We ran DFT-PBEsol on 1T-lithium vanadium disulfide and found that its density of states within about 0.2 eV of the Fermi energy is 0.445 states/eV per atom and its ⟨vF⟩ is 2.957 10⁵ m/s. When Au4BN2Cl [P4/mmm] (on the lattice of Ag4BN2Cl) is calculated with DFT-PBE, the density of states within about 0.2 eV of the Fermi energy is 0.191 states/eV per atom. When HfTiN2 [P4/mmm] is calculated with DFT-r2SCAN, the density of states within about 0.2 eV of the Fermi energy is 0.389 states/eV per atom and the ⟨vF⟩ is 7.749 10⁵ m/s. When InLi2PTe [#123] is calculated with PW91, the density of states within about 0.2 eV of the Fermi energy is 0.254 states/eV per atom. We ran WC on IrGe [#62] (ε_biax = +1% in the (001) plane) and found that its density of states within about 0.2 eV of the Fermi energy is 0.552 states/eV per atom. When Ru3LaSi2 [#191] (ε_biax = -1% in the (10-10) plane) is calculated with PBE+SOC, the density of states within about 0.2 eV of the Fermi energy is 0.887 states/eV per atom. We ran DFT-r2SCAN on AlAg [#123] (constrained to the AgIn lattice) and found that its density of states within about 0.2 eV of the Fermi energy is 0.372 states/eV per atom and its ⟨vF⟩ is 10.66 10⁵ m/s. When TiSc3N4 [#221] is calculated with RPBE (remark: doubtful), the density of states within about 0.2 eV of the Fermi energy is 0.172 states/eV per atom. When Ti2Zr2Si3Ge [#6] (ε_biax = +2.4% in the (100) plane) is calculated with DFT (LDA), the density of states within about 0.2 eV of the Fermi energy is 0.349 states/eV per atom, the ΔE vs. the undeformed cell is 15.53 meV per atom and the mean biaxial stress (tension positive) is 6.329 GPa. We ran DFT-PBE on AsTe [Fm-3m] (+1.6% uniaxial strain along [111]) (remark: doubtful) and found that its density of states within about 0.2 eV of the Fermi energy is 0.573 states/eV per atom and its ⟨vF⟩ is 14.24 10⁵ m/s. We ran DFT-PBEsol on Ti2TaZrSi4 [#65] (ε_biax = -2.25% in the (001) plane) and found that its density of states within about 0.2 eV of the Fermi energy is 0.540 states/eV per atom, its ΔE vs. the undeformed cell is 5.555 meV per atom and its mean biaxial stress (tension positive) is -2.841 GPa. When AlRu2Mo [#225] (constrained to the MoCo2Al lattice) is calculated with r2SCAN+rVV10, the density of states within about 0.2 eV of the Fermi energy is 0.648 states/eV per atom and the ⟨vF⟩ is 3.336 10⁵ m/s. We ran DFT-PBEsol on Nb3TaAs2P2 [#8] (ε_biax = -2% in the (001) plane) and found that its density of states within about 0.2 eV of the Fermi energy is 0.157 states/eV per atom, its ΔE vs. the undeformed cell is 12.44 meV per atom and its mean biaxial stress (tension positive) is -6.079 GPa. We ran MS2 on W2TaNb [#123] and found that its density of states within about 0.2 eV of the Fermi energy is 0.649 states/eV per atom and its ⟨vF⟩ is 7.018 10⁵ m/s. We ran DFT-PBE on a 2D slab of NbSSe (constrained to the MoSSe lattice) and found that its density of states within about 0.2 eV of the Fermi energy is 0.946 states/eV per atom. We ran DFT-PBEsol on Ag2FBr [#38] (at a pressure of 4 GPa) and found that its density of states within about 0.2 eV of the Fermi energy is 0.050 states/eV per atom. We ran DFT-PBEsol on InPr3N [#221] and found that its density of states within about 0.2 eV of the Fermi energy is 4.907 states/eV per atom, its spin polarization P close to the Fermi level is 87.82 % and its largest atomic spin magnetic moment is 1.982 μ_B. When simple cubic elemental bismuth [#221] is calculated with WC, the density of states within about 0.2 eV of the Fermi energy is 0.554 states/eV per atom and the ⟨vF⟩ is 16.67 10⁵ m/s. Experimentally, YNiO3 (phase not stated) has an ordered moment of 1.4 μB (for Ni, Ni2+ site, expanded octahedra, neutron diffraction). We ran DFT-PBEsol on yttrium nickelate [#167] and found that its density of states within about 0.2 eV of the Fermi energy is 0.368 states/eV per atom, its spin polarization P close to the Fermi level is -15.01 % and its largest atomic spin magnetic moment is 0.226 μ_B. We ran AM05 on Co3NiPt [#156] (constrained to the PtNiAl3 lattice) (remark: doubtful: a control may not isolate what it is meant to, or may not be quite as described) and found that its density of states within about 0.2 eV of the Fermi energy is 1.466 states/eV per atom. When PtHfSe2Te2 [#10] (at a pressure of 3 GPa) is calculated with DFT-PBEsol, the density of states within about 0.2 eV of the Fermi energy is 0.321 states/eV per atom. When TiPbS3 [#221] is calculated with PW91, the density of states within about 0.2 eV of the Fermi energy is 0.303 states/eV per atom. We ran PBE+rVV10L on ZrNb3C4 [R-3m] (+2% biaxial strain in the (0001) plane) and found that its density of states within about 0.2 eV of the Fermi energy is 0.342 states/eV per atom. When PbLi2NAs [#123] is calculated with optB88-vdW, the density of states within about 0.2 eV of the Fermi energy is 0.648 states/eV per atom, the G_Hill is 26.34 GPa, the modulus of elasticity (Hill average) is 68.61 GPa, the C11 is 106.8 GPa, the C12 is 45.22 GPa and the C13 is 25.04 GPa.